DFT results

Calculations on the (40-1) surface of Ti5Bi [P21/m] with r²SCAN+rVV10 yield an electron work function of 3.70 eV.
Calculations on the (001) surface of Hf₃BSe₃ [#11] with r²SCAN yield an electron work function of 4.95 eV.
Calculations on the (112) surface of Ru₃Ir₅ [#119] with r²SCAN yield an electron work function of 4.93 eV.
With r²SCAN, we obtain for the (100) surface of Ho₃Cu₇Si₄ [#12] an electron work function of 3.70 eV.